Calculated properties

formula; space group; system; method; result
dilithium tetrafluoroberyllate; Fd-3m, cubic; -; r2SCAN meta-GGA; "modulus of rigidity 56.5 GPa; modulus of elasticity 139 GPa"
AlCr3O6; P2, monoclinic; transition: Néel; r2SCAN+U fit to orders, Monte Carlo; T_N (fit to magnetic configurations) 144 K
NaTlF4; Cmmm, orthorhombic; -; HSE06 hybrid DFT; "calculated Eg (direct) 5.19 eV; mass density 5.42 g/cc; formation energy ΔEcp relative to the most competing phases -24 meV per atom"
Zr2TiAl3Si4; Cmmm, orthorhombic; -; GGA-PBE; total magnetic moment per atom 0.00 μB per atom
Fe6RuBe2; R-3, rhombohedral; -; r2SCAN meta-GGA; formation energy per atom 0.02 eV atom⁻¹
Li2HfN2; P4_2/nmc, tetragonal; -; r2SCAN meta-GGA; total magnetic moment per atom 0.00 μB per atom
VMo2C3; P63/mmc; -; GGA-PBE; mean atomic volume 9.9 A^3/atom
NiMn2F6; P-31m, trigonal; -; r2SCAN+U; total magnetic moment per atom 0.89 μB per atom
CaCu2Ge2; I4/mmm; -; r2SCAN+rVV10; "mass density 6.10 g/cc; formation energy ΔEcp relative to the most competing phases -46 meV per atom; cohesion energy 4.14 eV atom⁻¹; D(EF) 0.29 per eV per atom"
Cs2K2NiO4; Pmmn, orthorhombic; -; r2SCAN meta-GGA; formation energy per atom -1.22 eV atom⁻¹
lutetium triiodide; R-3, rhombohedral; -; GGA-PBE; mean atomic volume 48.5 A^3/atom
Be2Al2O5; C2/c, monoclinic; -; GGA-PBE; total magnetic moment per atom 0.00 μB per atom